Computed values

LDA run on In3AlP2As2 (P3m1) finished: calculated direct gap Eg,dir = 0.176 eV
PBE0 run on C3H5N9 (P-1, No. 2), pressure: 1.5 GPa finished: calculated direct gap Eg,dir = 5.372 eV
HSE06+D3(BJ) run on C7H11NO5 (P-1, No. 2), +2% uniaxial deformation along [010] finished: calculated direct gap Eg,dir = 3.972 eV, uniaxial normal stress (compression negative) = 0.213 GPa
DD-PBE0 run on Ca2ScNbO6 (Fm-3m), on the lattice of Sr2ScNbO6 finished: calculated direct gap Eg,dir = 4.544 eV